DFT results

Formula; Space group; System; Functional; Remark; Result; measured
Cs4H4SSe3; Cm, #8; -; DFT-PBEsol; -; "mh* (harmonic average over directions) 0.943 m_e; maximum zone-centre vibrational frequency of the computational cell 2568 cm-1; mixing energy relative to CsHS and CsHSe in the P21/m structure 1.471 meV per atom"; -
CaCo2Si2; I4/mmm, #139; -; DFT-r2SCAN; -; "ρph(300 K) in the ab plane 14.13 μΩ-cm; phonon-limited electrical resistivity ρc at 300 K 8.407 μΩ-cm; λe-ph 0.179; electron MFP at 300 K 14.66 nm"; -
AuCa3Sn2; P4/mmm, #123; -; DFT-HSE06; -; formation energy -0.66 eV per atom; -
monoclinic bismuth oxide; -; (001) biaxial strain, ε = +0.8%; B3LYP; -; computed energy gap 3.82 eV; unstrained Bi2O3 (α, monoclinic, P21/c): band gap 2.8 eV
CsNaCdSe2; I-4m2; on the lattice of CsNaCdS2; DFT-HSE06; -; computed smallest direct gap 2.367 eV; -
Ge2S3; C2/m, #12; -; DFT (LDA); -; formation energy -0.39 eV per atom; -
Cs2MoOBr5; I4mm; +3% biaxial strain in the (001) plane; PBEsol+U; -; largest single-site spin moment (m_max) 0.972 Bohr magnetons; -
PtS6SnTi; R3, #146; -; r2SCAN+D3(BJ); -; formation energy -0.83 eV per atom; -
F4HLi5; R-3m, #166; -; PET-MAD-S 1.6 (machine-learned potential); without LO-TO splitting; ω_max(Γ) 1088 cm-1; -
As2NiPdZn2; P-4m2, #115; uniaxially strained by +0.75% along [100]; PET-OMat-S (machine-learned potential); -; lowest Γ-point phonon frequency excluding acoustic modes (imaginary reported as negative) 60.20 cm-1; -
cubic perovskite CsF3Hg; -; (111) biaxial strain, ε = -1.2%; DFT-r2SCAN; -; electron effective mass m* 0.35 m_e; -
Cd2Sc3InO8; R-3m; -3.6% biaxial strain in the (0001) plane; r2SCAN+D3(BJ); without LO-TO splitting; ω_max(Γ) 671 cm-1; -